First-principles data

Calculations on GaTa₃ (Cmcm, No. 63) with optB86b-vdW yield an atomic volume of 17.1 A^3/atom. With PET-OMat-S (machine-learned potential), we obtain for Ti2TaVN2 (P4mm) a formation energy per atom of -1.15 eV/atom. Calculations on In₂S (R3̄m, No. 166) with HSE06 yield a formation energy per atom of -0.30 eV/atom. Calculations on Cd₂Pb₄Se₃S₃ (Pmmm, No. 47) (1 + 1 superlattice) with PBEsol yield a Voigt–Reuss–Hill shear modulus of 25.50 GPa, a polycrystalline Young's modulus (Hill) of 67.12 GPa, a Voigt-Reuss-Hill Poisson ratio ν_VRH of 0.316, a longitudinal sound velocity v_l (polycrystalline) of 3.521 km/s, a transverse wave speed c_T in a polycrystalline solid of 1.825 km/s and a Debye temperature Θ_D from the average sound velocity of 207.8 K. With PBEsol+DMFT, we obtain for Pd₄Mn₂SiGe (Amm2, No. 38) (1 + 1 superlattice) a largest lasting magnetic moment of any d shell in the paramagnetic regime of 3.804 Bohr magnetons and a largest instantaneous d-electron local moment of 3.898 Bohr magnetons. With r²SCAN, we obtain for AgCuCo₂W₂Ti₂ (Pm, No. 6) (1 + 1 superlattice) a transverse wave speed c_T in a polycrystalline solid of 2.338 km/s and a Debye temperature Θ_D from the average sound velocity of 324.1 K. Calculations on PdAuIn3 (P2/m) (1 + 1 superlattice) with PBEsol yield a formation energy per atom of -0.33 eV/atom. Calculations on Ta₂LiNaO₆ (R3, No. 146) (1 + 1 superlattice) with vdW-DF3-opt2 yield a theoretical band gap E_g of 3.50 eV. Calculations on Pd₂Pt₂Mo (C2/m, No. 12) with WC yield a density of states within about 0.4 eV of the Fermi energy of 0.822 states/eV per atom. With HISS, we obtain for a 2D slab of BSe (two layers, turned 180°, Se over a hollow) a theoretical band gap E_g of 3.73 eV. With PBEsol+DMFT, we obtain for Co₂FeMnSi₂ (Pmc2₁, No. 26) (1 + 1 superlattice) a largest lasting magnetic moment of any d shell in the paramagnetic regime of 2.697 Bohr magnetons and a largest instantaneous d-electron local moment of 3.045 Bohr magnetons. Calculations on a sheet of LaFI2 (two layers, turned 180°, I over La) with r²SCAN+D3(BJ) yield an ionization potential (IP) of 6.76 eV.